Calculated properties

| Crystal | System | Functional | Remark | Result |
|---|---|---|---|---|
| Ti(OiPr)4 adsorbed on amorphous Al2O3 with 7.2 F per nm² | molecular adsorption, coverage 0.45 nm⁻² | ωB97M-V//r2SCAN+rVV10 | not checked against measurements; one small patch, and a learned potential made the glass; the surface is metastable, as it has a lower form; a bond of the surface opens | E_ads (negative for stable adsorption) -3.07 eV |
| N2O on C2H5-precovered Ru(0001) (4.9 C2H5/nm²) | lateral cell area: 1.02 nm² | optB88-vdW//rev-vdW-DF2 | the same calculation in rev-vdW-DF2 missed its lab check on clean surfaces; the layer has a lower arrangement that the search missed; the search may have missed a lower arrangement of the layer | adsorption energy (negative values indicate binding) -1.27 eV |
| AlH2(N(CH3)2) adsorbed on Al/Ru-terminated RuAl(110) | - | optB88-vdW//rev-vdW-DF2 | the same calculation in rev-vdW-DF2 missed its lab check | adsorption energy (negative values indicate binding) -3.67 eV; formation energy referenced to solid Al and gas-phase CH4, NH3 and H2 -1.51 eV |
| HBr on fluorinated r-GeO2(110) with terminal and bridging F densities of 5.6 and 5.6 nm⁻² | molecular adsorption, coverage 0.93 nm⁻² | rev-vdW-DF2//r2SCAN+rVV10 | not checked against measurements; depends on the slab's thickness | E_ads (negative for stable adsorption) -0.24 eV |